First-principles data

formula; system; method; remark; result
OH/Si(111) at 1 ML coverage (one OH atop each surface Si); "band of the Si-O stretch of OH bonded to Si (mixed with the motion of the slab's own bonds; the lower in wavenumber of 2 such; 7 modes per cell) at the reacting site before the step O-H* + HfCl4 → O-HfCl3* + HCl, 1.2 nm² cell"; DFT (PBEsol); an idealized termination; mean length of the stretching bonds 1.680 Å
amorphous SiO2 with 4.1 OH per nm²; "band of the Si-O stretch of OH bonded to Si (the higher in wavenumber of 2 such; one mode per cell) at the reacting site before the step O-H* + O-HfBr3* → (O)2HfBr2* + HBr (earlier: HfBr4 binds at O-H and loses Br as HBr), 1.5 nm² cell"; DFT (PBEsol); one small patch, and a learned potential made the glass; mean length of the stretching bonds 1.598 Å
Ru(0001) (clean); "band of the antisymmetric N-C stretch of CH3 bonded to N (mixed with the rock of CH3 bonded to N; the 2nd highest in wavenumber of 3 such; one mode per cell) at the reacting site after the step Ti(NMe2)4 → Ti(NMe2)3* + NMe2*, 1.0 nm² cell"; r²SCAN+rVV10; the product may have lower forms; "mean length of the stretching bonds 1.464 Å; Cartesian force constant between the bond's two atoms (along the bond) 17.9 eV/Å²; share of the named motion in the band 54 %"
β-Si3N4(0001) (NH2: 6.0 nm⁻², NH: 6.0 nm⁻²); "band of the Si-N stretch of NH2 bonded to Si (mixed with the motion of the slab's own bonds; 2 modes per cell) at the reacting site after the step N-H* + Ru(EtCp)(dmpd) → N-Ru(EtCp)* + Hdmpd (dmpd = 2,4-dimethylpentadienyl), 1.5 nm² cell"; rev-vdW-DF2; the product may have lower forms; mean length of the stretching bonds 1.727 Å
OH-terminated amorphous InGaZnO4 (6.9 OH nm⁻²); "band of the Ga-O stretch of OH bonded to Ga (the higher in wavenumber of 2 such; one mode per cell) at the reacting site before the step O-H* + TiCl4 → O-TiCl3* + HCl, 1.2 nm² cell"; rev-vdW-DF2; one small patch, and a learned potential made the glass; mean length of the stretching bonds 1.807 Å